Calculated properties

transition-state theory on optB88-vdW//r2SCAN+rVV10 gives MoO2Cl2 adsorbed on a full inhibitor layer of aniline (bound by aniline → C6H6N* + ½ H2; 2.6 per nm²), less one molecule per cell, on bare (110) face of molybdenum (1.54 nm² of surface per supercell) (remark: not checked against measurements; with estimated vibrations) an Arrhenius activation energy of molecular desorption at 400 °C of 5.05 eV, a common logarithm of k_des in s⁻¹ for the molecularly adsorbed species leaving intact at 250 °C of -30.5, a common logarithm of k_des in s⁻¹ for the molecularly adsorbed species leaving intact at 400 °C of -19.6 and a common logarithm of k_des in s⁻¹ for the molecularly adsorbed species leaving intact at 550 °C of -12.8.
DFT-r2SCAN gives the 12 O atoms (those within 4 Å of the defect) at an O vacancy (charge +2; the missing O was bonded to 1 In, 1 Ga and 1 Zn; nearest metals In at 2.2 Å, Ga at 2.4 Å, Zn at 2.7 Å, Zn at 2.8 Å and In at 3.2 Å) in amorphous InGaZnO4 (remark: not checked against measurements; a learned potential made the glass; without the cell's charged background, about 0.2 eV higher per unit of positive charge) a mean initial-state chemical shift in O 1s binding energy with respect to the same sites in the defect-free host of 0.35 eV.